SeTe2Zr3 (R32) / PET-OMAD-S (machine-learned potential) / B_0: 105 GPa
Ag6Pd2Pt (C2/m) / EAM (force field) / B_0: 138 GPa
spinel Al2CdO4 / MACE-MPA-0 (machine-learned potential) / B_0: 166 GPa
AsCa2MgP (Cmc21) / PBEsol / B_0: 50 GPa
CoCu4Pt (P-3m1) / PET-OMat-S (machine-learned potential) / B_0: 165 GPa
Zr2Ta2MoC5 (Imm2) / PBEsol / B_0: 300 GPa
BiSbTi2Zr2 (I4mm) / PET-MAD-S 1.6 (machine-learned potential) / B_0: 100 GPa
Co4Pt3Rh (C2/m) / PBEsol / B_0: 255 GPa
C3Lu3Sc (Cc) / PBEsol / B_0: 108 GPa
Fe2MnNZn (P4/mmm) / r2SCAN / B_0: 174 GPa
Ga8Pt6Si (R-3) / PBEsol / B_0: 155 GPa
InAlGa2P3Sb (Pm) / PET-OMAD-S (machine-learned potential) / B_0: 66 GPa